Relaxed structures from a DFT study of an Al vacancy near the interface of pseudomorphic Al0.25Ga0.75N on GaN(0001)

They can include metastable forms and reference structures, such as a clean host or a free molecule. Learned potentials proposed many of the starting structures, and made any amorphous part.

A periodic cell (Al39Ga280N320, charge -3), relaxed in HSE06:
639
Lattice="12.7344 11.0283 0 -12.7344 11.0283 0 0 0 25.7721" pbc="T T T"
N 0.002 1.841 0.72
N -4.778 4.596 0.719
N -1.589 4.599 0.721
N 1.588 4.593 0.716
N 4.77 4.577 0.721
N -6.368 7.351 0.675
N -3.19 7.354 0.721
N -0.013 7.355 0.679
N 3.165 7.358 0.721
N -11.139 10.104 0.722
N -7.961 10.103 0.721
N -4.776 10.103 0.721
N -1.597 10.104 0.722
N 1.588 10.112 0.721
N 4.761 10.124 0.721
N 7.971 10.123 0.72
N 11.144 10.112 0.721
N -9.554 12.853 0.679
N -6.368 12.862 0.721
N -3.182 12.853 0.679
N -0.005 12.869 0.72
N 3.173 12.878 0.678
N 6.366 12.872 0.715
N 9.559 12.878 0.678
N -4.773 15.605 0.721
N -1.591 15.621 0.716
N 1.586 15.627 0.721
N 4.776 15.624 0.719
N -3.167 18.387 0.721
N 0.011 18.383 0.679
N 3.188 18.382 0.721
N 6.366 7.353 0.973
Ga -3.181 3.673 1.338
Ga 0.006 3.679 1.345
Ga 3.189 3.673 1.328
Ga -4.782 6.434 1.339
Ga -1.588 6.438 1.34
Ga 1.592 6.44 1.328
Ga 4.799 6.448 1.298
Ga -6.368 9.184 1.339
Ga 0.003 9.185 1.337
Ga 3.195 9.184 1.341
Ga 6.366 9.164 1.298
Ga 9.537 9.184 1.341
Ga -11.139 11.948 1.339
Ga -1.598 11.948 1.339
Ga 1.595 11.949 1.335
Ga 4.768 11.945 1.328
Ga 7.964 11.945 1.327
Ga 11.137 11.949 1.335
Ga -7.963 11.952 1.337
Ga -4.774 11.952 1.337
Ga -6.368 14.719 1.341
Ga -3.192 14.701 1.328
Ga -0.008 14.708 1.346
Ga 3.178 14.701 1.338
Ga 6.366 14.697 1.345
Ga -4.801 17.476 1.298
Ga -1.595 17.468 1.328
Ga 1.586 17.466 1.34
Ga 4.78 17.462 1.339
Ga -0.006 20.213 1.337
Ga -9.552 9.19 1.352
Ga -3.185 9.19 1.352
N -3.183 3.68 3.301
N -0.003 3.676 3.307
N 3.175 3.663 3.299
N -4.78 6.435 3.301
N -1.596 6.436 3.302
N 1.576 6.433 3.299
N 4.738 6.412 3.323
N -9.551 9.189 3.31
N -6.368 9.186 3.301
N -3.186 9.189 3.31
N -0.003 9.188 3.302
N 3.179 9.193 3.31
N 6.366 9.233 3.323
N 9.553 9.193 3.31
N -11.144 11.944 3.302
N -7.962 11.944 3.301
N -4.775 11.944 3.301
N -1.593 11.944 3.302
N 1.59 11.951 3.3
N 4.767 11.962 3.299
N 7.965 11.962 3.299
N 11.142 11.951 3.3
N -6.368 14.699 3.31
N -3.178 14.691 3.299
N 0.001 14.704 3.307
N 3.181 14.709 3.301
N 6.366 14.709 3.306
N -4.74 17.44 3.323
N -1.579 17.461 3.299
N 1.594 17.464 3.302
N 4.778 17.463 3.301
N 0.001 20.217 3.302
Ga 6.366 7.353 3.82
Ga -0.001 1.837 3.928
Ga -4.776 4.595 3.929
Ga -1.592 4.597 3.929
Ga 1.594 4.597 3.924
Ga 4.769 4.596 3.925
Ga 3.181 7.347 3.925
Ga -6.368 7.352 3.936
Ga -3.186 7.351 3.932
Ga -0.001 7.352 3.932
Ga -11.146 10.108 3.931
Ga -7.959 10.11 3.931
Ga -4.778 10.11 3.931
Ga -1.59 10.108 3.931
Ga 1.594 10.108 3.926
Ga 4.778 10.114 3.925
Ga 7.954 10.114 3.925
Ga 11.138 10.108 3.926
Ga -9.553 12.865 3.931
Ga -6.368 12.87 3.926
Ga -3.184 12.865 3.931
Ga -0.001 12.866 3.928
Ga 3.182 12.868 3.93
Ga 6.366 12.863 3.923
Ga 9.55 12.868 3.93
Ga -4.771 15.625 3.925
Ga -1.597 15.625 3.924
Ga 1.589 15.625 3.929
Ga 4.774 15.623 3.929
Ga -3.184 18.376 3.925
Ga -0.001 18.38 3.931
Ga 3.184 18.379 3.932
N 0 1.838 5.891
N -4.777 4.597 5.892
N -1.593 4.596 5.892
N 1.59 4.595 5.89
N 4.772 4.586 5.896
N -6.368 7.352 5.895
N -3.187 7.352 5.894
N -0.005 7.352 5.894
N 3.174 7.356 5.896
N 6.366 7.353 5.854
N -11.142 10.108 5.893
N -7.959 10.107 5.893
N -4.777 10.107 5.893
N -1.594 10.108 5.893
N 1.586 10.112 5.891
N 4.767 10.116 5.896
N 7.965 10.116 5.896
N 11.146 10.112 5.891
N -9.553 12.862 5.894
N -6.368 12.86 5.892
N -3.184 12.862 5.894
N -0.002 12.867 5.892
N 3.18 12.87 5.893
N 6.366 12.869 5.89
N 9.552 12.87 5.893
N -4.775 15.614 5.896
N -1.592 15.623 5.89
N 1.591 15.625 5.892
N 4.774 15.625 5.892
N -3.176 18.384 5.896
N 0.002 18.381 5.894
N 3.184 18.38 5.894
Ga -3.184 3.677 6.521
Ga 0.001 3.677 6.52
Ga 3.183 3.677 6.519
Ga -4.776 6.432 6.524
Ga -1.593 6.433 6.522
Ga 1.592 6.433 6.52
Ga 4.783 6.438 6.491
Ga -9.552 9.19 6.523
Ga -6.368 9.191 6.524
Ga -3.185 9.19 6.523
Ga 0 9.191 6.521
Ga 3.182 9.191 6.518
Ga 6.366 9.181 6.491
Ga 9.55 9.191 6.518
Ga -11.144 11.947 6.521
Ga -7.96 11.947 6.521
Ga -4.777 11.947 6.521
Ga -1.593 11.947 6.521
Ga 1.59 11.948 6.52
Ga 4.774 11.947 6.519
Ga 7.958 11.947 6.519
Ga 11.142 11.948 6.52
Ga -6.368 14.703 6.518
Ga -3.186 14.705 6.519
Ga -0.003 14.705 6.52
Ga 3.182 14.705 6.521
Ga 6.366 14.703 6.521
Ga -4.785 17.467 6.491
Ga -1.594 17.462 6.52
Ga 1.591 17.462 6.523
Ga 4.774 17.461 6.524
Ga -0.002 20.219 6.521
N -3.185 3.678 8.482
N -0.002 3.676 8.483
N 3.18 3.674 8.481
N -4.777 6.434 8.483
N -1.595 6.433 8.482
N 1.588 6.432 8.481
N 4.774 6.433 8.466
N -9.551 9.19 8.485
N -6.368 9.19 8.483
N -3.185 9.19 8.485
N -0.002 9.191 8.482
N 3.18 9.192 8.483
N 6.366 9.191 8.466
N 9.552 9.192 8.483
N -11.144 11.946 8.482
N -7.96 11.945 8.482
N -4.777 11.945 8.482
N -1.592 11.946 8.482
N 1.59 11.948 8.481
N 11.142 11.948 8.481
N 4.774 11.951 8.481
N 7.958 11.951 8.481
N -6.368 14.701 8.483
N -3.182 14.703 8.481
N 0 14.704 8.483
N 3.183 14.706 8.482
N 6.366 14.707 8.484
N -4.776 17.461 8.466
N -1.59 17.46 8.481
N 1.592 17.462 8.482
N 4.774 17.462 8.483
N 0 20.219 8.482
Ga -0.001 1.837 9.114
Ga -4.776 4.596 9.116
Ga -1.594 4.596 9.115
Ga 1.592 4.596 9.113
Ga 4.773 4.599 9.103
Ga 3.185 7.35 9.103
Ga -6.368 7.352 9.115
Ga -3.185 7.351 9.117
Ga -0.001 7.352 9.111
Ga 6.366 7.353 9.094
Ga -11.145 10.11 9.115
Ga -7.959 10.11 9.116
Ga -4.778 10.11 9.116
Ga -1.592 10.11 9.115
Ga 1.59 10.11 9.113
Ga 4.778 10.108 9.103
Ga 7.954 10.108 9.103
Ga 11.142 10.11 9.113
Ga -9.552 12.867 9.111
Ga -6.368 12.865 9.113
Ga -3.185 12.867 9.111
Ga -0.001 12.865 9.114
Ga 3.183 12.866 9.111
Ga 6.366 12.866 9.113
Ga 9.549 12.866 9.111
Ga -4.776 15.627 9.103
Ga -1.594 15.624 9.113
Ga 1.592 15.624 9.115
Ga 4.773 15.624 9.116
Ga -3.188 18.378 9.103
Ga -0.002 18.38 9.111
Ga 3.182 18.379 9.117
N -0.001 1.836 11.072
N -4.774 4.597 11.074
N -1.596 4.597 11.073
N 1.592 4.596 11.071
N 4.771 4.596 11.065
N -3.185 7.349 11.075
N 3.182 7.349 11.065
N -6.368 7.352 11.071
N -0.002 7.352 11.067
N 6.366 7.353 11.055
N -11.145 10.111 11.073
N -7.958 10.109 11.075
N -4.779 10.109 11.075
N -1.592 10.111 11.074
N 1.587 10.112 11.072
N 4.777 10.112 11.065
N 7.955 10.112 11.065
N 11.145 10.112 11.072
N -9.552 12.865 11.067
N -6.368 12.862 11.072
N -3.185 12.865 11.067
N -0.002 12.864 11.072
N 3.182 12.868 11.067
N 6.366 12.865 11.072
N 9.55 12.868 11.067
N -4.774 15.625 11.065
N -1.594 15.624 11.071
N 1.593 15.625 11.073
N 4.772 15.625 11.074
N -3.184 18.378 11.065
N 0 18.381 11.067
N 3.183 18.378 11.075
Ga -3.185 3.674 11.712
Ga -0.001 3.676 11.699
Ga 3.183 3.675 11.706
Ga -4.778 6.434 11.714
Ga -1.591 6.434 11.712
Ga 1.59 6.435 11.706
Ga 4.777 6.435 11.7
Ga -9.552 9.19 11.701
Ga -6.368 9.188 11.713
Ga -3.185 9.19 11.701
Ga -0.001 9.188 11.71
Ga 3.184 9.19 11.692
Ga 6.366 9.187 11.701
Ga 9.548 9.19 11.692
Ga -11.142 11.949 11.711
Ga -7.962 11.949 11.71
Ga -4.775 11.949 11.71
Ga -1.595 11.949 11.711
Ga 1.592 11.949 11.71
Ga 4.772 11.947 11.707
Ga 7.96 11.947 11.707
Ga 11.14 11.949 11.71
Ga -6.368 14.706 11.692
Ga -3.186 14.703 11.706
Ga -0.002 14.704 11.699
Ga 3.182 14.702 11.712
Ga 6.366 14.704 11.7
Ga -4.78 17.463 11.701
Ga -1.592 17.463 11.707
Ga 1.588 17.462 11.712
Ga 4.776 17.462 11.714
Ga -0.001 20.216 11.71
N -0.002 3.676 13.645
N -9.552 9.19 13.648
N -3.185 9.19 13.648
N 3.182 9.191 13.639
N 9.55 9.191 13.639
N -6.368 14.704 13.639
N -0.001 14.704 13.645
N 6.366 14.706 13.647
N -3.185 3.642 13.671
N 3.182 3.641 13.665
N -4.807 6.451 13.673
N -1.563 6.45 13.671
N 1.56 6.451 13.665
N 4.804 6.451 13.659
N -6.368 9.155 13.673
N -0.002 9.155 13.669
N 6.366 9.156 13.659
N -11.114 11.964 13.67
N -7.991 11.964 13.669
N -4.746 11.964 13.669
N -1.623 11.964 13.67
N 1.62 11.966 13.668
N 4.744 11.966 13.665
N 7.988 11.966 13.665
N 11.112 11.966 13.668
N -3.184 14.669 13.665
N 3.182 14.67 13.671
N -4.807 17.479 13.659
N -1.562 17.479 13.665
N 1.561 17.479 13.671
N 4.804 17.479 13.673
N 0 20.184 13.668
Ga -0.001 1.84 14.291
Ga -4.778 4.593 14.293
Ga -1.591 4.594 14.292
Ga 1.59 4.595 14.287
Ga 4.776 4.596 14.284
Al -6.368 7.352 14.279
Ga -3.184 7.354 14.293
Al 0 7.352 14.275
Ga 3.184 7.354 14.284
Al 6.366 7.353 14.266
Ga -11.143 10.109 14.292
Ga -7.962 10.109 14.292
Ga -4.775 10.109 14.292
Ga -1.594 10.109 14.292
Ga 1.593 10.108 14.286
Ga 4.773 10.108 14.284
Ga 7.958 10.108 14.284
Ga 11.139 10.108 14.286
Al -9.552 12.867 14.274
Ga -6.368 12.869 14.287
Al -3.185 12.867 14.274
Ga -0.001 12.869 14.291
Al 3.183 12.866 14.275
Ga 6.366 12.867 14.288
Al 9.549 12.866 14.275
Ga -4.779 15.624 14.284
Ga -1.592 15.623 14.287
Ga 1.588 15.622 14.292
Ga 4.776 15.622 14.293
Ga -3.186 18.382 14.284
Al -0.002 18.38 14.275
Ga 3.182 18.382 14.293
N -0.001 1.874 16.243
N -4.807 4.577 16.246
N -1.562 4.578 16.244
N 1.56 4.577 16.238
N 4.804 4.577 16.232
N -6.368 7.352 16.171
N -3.185 7.387 16.246
N -0.002 7.353 16.165
N 3.182 7.387 16.232
N 6.366 7.353 16.153
N -11.113 10.092 16.244
N -7.991 10.091 16.245
N -4.746 10.091 16.245
N -1.624 10.092 16.244
N 1.619 10.093 16.237
N 4.744 10.093 16.232
N 7.988 10.093 16.232
N 11.113 10.093 16.237
N -9.552 12.865 16.165
N -6.368 12.899 16.237
N -3.185 12.865 16.165
N -0.002 12.902 16.243
N 3.181 12.867 16.165
N 6.366 12.902 16.238
N 9.551 12.867 16.165
N -4.806 15.606 16.232
N -1.562 15.606 16.238
N 1.56 15.606 16.244
N 4.804 15.605 16.246
N -3.184 18.416 16.232
N -0.001 18.381 16.165
N 3.182 18.415 16.246
Ga 4.784 6.439 16.849
Al 3.183 9.191 16.84
Ga 6.366 9.179 16.849
Al 9.549 9.19 16.84
Al -6.368 14.705 16.84
Ga -4.786 17.467 16.849
Ga -3.184 3.666 16.855
Al 0.001 3.677 16.85
Ga 3.184 3.67 16.851
Ga -4.783 6.436 16.856
Ga -1.583 6.438 16.855
Ga 1.586 6.438 16.851
Al -9.553 9.191 16.85
Ga -6.368 9.182 16.855
Al -3.184 9.191 16.85
Ga 0.001 9.182 16.853
Ga 4.767 11.95 16.851
Ga 7.965 11.95 16.851
Ga -11.136 11.953 16.855
Ga -7.967 11.954 16.853
Ga -4.77 11.954 16.853
Ga -1.601 11.953 16.855
Ga 1.598 11.951 16.854
Ga 11.134 11.951 16.854
Ga -3.186 14.698 16.851
Al -0.004 14.705 16.85
Ga 3.181 14.694 16.855
Al 6.366 14.701 16.851
Ga -1.588 17.466 16.851
Ga 1.581 17.466 16.855
Ga 4.781 17.464 16.856
Ga -0.003 20.21 16.853
N 0.001 3.677 18.737
N -9.552 9.19 18.738
N -3.185 9.19 18.738
N 3.178 9.193 18.718
N 9.554 9.193 18.718
N -6.368 14.7 18.718
N -0.003 14.705 18.737
N 6.366 14.703 18.739
N -3.183 3.639 18.806
N 3.181 3.637 18.796
N -4.809 6.451 18.808
N -1.56 6.452 18.806
N 1.556 6.451 18.796
N 4.807 6.453 18.79
N -6.368 9.152 18.808
N -0.002 9.153 18.803
N 6.366 9.153 18.79
N -11.111 11.965 18.805
N -7.993 11.965 18.804
N -4.744 11.965 18.804
N -1.626 11.966 18.805
N 1.622 11.967 18.804
N 4.741 11.97 18.797
N 7.991 11.97 18.797
N 11.11 11.967 18.804
N -3.183 14.666 18.796
N 3.181 14.667 18.806
N -4.81 17.481 18.79
N -1.559 17.479 18.796
N 1.558 17.481 18.806
N 4.807 17.479 18.808
N -0.001 20.181 18.803
Ga -0.001 1.847 19.42
Ga -4.783 4.587 19.419
Ga -1.582 4.59 19.42
Ga 1.591 4.595 19.423
Ga 4.785 4.594 19.416
Al -6.368 7.351 19.416
Ga -3.183 7.36 19.419
Al 0.004 7.351 19.417
Ga 3.186 7.364 19.416
Al 6.366 7.353 19.428
Ga -11.139 10.105 19.419
Ga -7.968 10.108 19.418
Ga -4.769 10.108 19.418
Ga -1.598 10.105 19.419
Ga 1.603 10.103 19.418
Ga 4.766 10.101 19.416
Ga 7.965 10.101 19.416
Ga 11.129 10.103 19.418
Al -9.551 12.871 19.417
Ga -6.368 12.882 19.418
Al -3.186 12.871 19.417
Ga -0.002 12.876 19.42
Al 3.184 12.863 19.418
Ga 6.366 12.866 19.424
Al 9.548 12.863 19.418
Ga -4.788 15.622 19.416
Ga -1.593 15.623 19.423
Ga 1.58 15.619 19.42
Ga 4.781 15.615 19.419
Ga -3.189 18.392 19.416
Al -0.007 18.38 19.417
Ga 3.18 18.388 19.419
N 4.813 4.559 21.342
N -6.368 7.35 21.302
N -0.003 7.353 21.299
N 3.171 7.405 21.342
N 6.366 7.353 21.293
N 4.723 10.095 21.342
N 8.009 10.095 21.342
N -9.552 12.864 21.299
N -3.185 12.864 21.299
N 3.18 12.869 21.3
N 9.552 12.869 21.3
N -4.816 15.588 21.342
N -3.173 18.433 21.342
N 0.001 18.381 21.299
N 0.003 1.879 21.372
N -4.809 4.574 21.372
N -1.557 4.578 21.372
N 1.564 4.58 21.371
N -3.186 7.388 21.371
N -11.109 10.089 21.371
N -7.992 10.087 21.371
N -4.745 10.087 21.371
N -1.628 10.089 21.371
N 1.614 10.097 21.368
N 11.118 10.097 21.368
N -6.368 12.893 21.368
N -0.005 12.907 21.372
N 6.366 12.899 21.372
N -1.567 15.608 21.371
N 1.555 15.606 21.372
N 4.806 15.603 21.372
N 3.184 18.416 21.372
Ga -3.181 3.663 21.981
Al 0.009 3.681 21.983
Ga 3.201 3.68 21.995
Ga -4.784 6.434 21.979
Ga -1.578 6.44 21.98
Ga 1.604 6.447 21.995
Ga 4.792 6.444 22.028
Al -9.552 9.189 21.98
Ga -6.368 9.181 21.978
Al -3.185 9.189 21.98
Ga 0.002 9.18 21.98
Al 3.188 9.188 21.978
Ga 6.366 9.171 22.028
Al 9.544 9.188 21.978
Ga 4.767 11.931 21.995
Ga 7.965 11.931 21.995
Ga -11.132 11.954 21.98
Ga -7.968 11.956 21.98
Ga -4.768 11.956 21.98
Ga -1.605 11.954 21.98
Ga 1.598 11.953 21.982
Ga 11.134 11.953 21.982
Al -6.368 14.711 21.978
Ga -3.204 14.708 21.995
Al -0.012 14.71 21.983
Ga 3.178 14.691 21.981
Al 6.366 14.693 21.983
Ga -4.794 17.472 22.028
Ga -1.606 17.476 21.995
Ga 1.576 17.468 21.98
Ga 4.781 17.462 21.979
Ga -0.004 20.208 21.98
N 3.16 3.584 23.937
N -3.173 3.655 23.936
N -0.001 3.676 23.873
N 4.579 6.321 23.854
N -4.815 6.452 23.934
N -1.576 6.46 23.935
N 1.501 6.456 23.937
N -6.368 9.144 23.934
N -9.548 9.187 23.873
N -3.189 9.187 23.872
N -0.008 9.153 23.935
N 3.168 9.2 23.866
N 9.564 9.2 23.866
N 6.366 9.419 23.854
N -11.113 11.95 23.935
N -7.993 11.953 23.936
N -4.744 11.953 23.936
N -1.624 11.95 23.935
N 1.614 11.974 23.936
N 4.707 12.017 23.937
N 8.025 12.017 23.937
N 11.118 11.974 23.936
N -3.162 14.612 23.937
N -6.368 14.687 23.866
N -0.002 14.705 23.873
N 3.171 14.683 23.936
N 6.366 14.71 23.873
N -4.581 17.349 23.855
N -1.503 17.485 23.937
N 1.573 17.488 23.935
N 4.813 17.48 23.934
N 0.006 20.181 23.935
Ga 0.005 1.845 24.534
Ga -4.78 4.587 24.534
Ga -1.578 4.601 24.535
Ga 1.607 4.603 24.522
Ga 4.779 4.619 24.524
Al -6.368 7.349 24.545
Ga 3.206 7.345 24.524
Ga -3.192 7.356 24.536
Al -0.013 7.354 24.547
Ga -11.142 10.101 24.536
Ga -7.963 10.105 24.536
Ga -4.774 10.105 24.536
Ga -1.595 10.101 24.536
Ga 1.604 10.103 24.533
Ga 4.792 10.095 24.523
Ga 7.94 10.095 24.523
Ga 11.127 10.103 24.534
Al -9.556 12.852 24.547
Ga -6.368 12.883 24.534
Al -3.181 12.852 24.547
Ga -0.008 12.874 24.534
Al 3.171 12.881 24.546
Ga 6.366 12.85 24.521
Al 9.561 12.881 24.546
Ga -4.781 15.647 24.524
Ga -1.61 15.631 24.522
Ga 1.576 15.629 24.535
Ga 4.778 15.615 24.533
Ga -3.208 18.374 24.524
Al 0.011 18.383 24.547
Ga 3.189 18.384 24.537
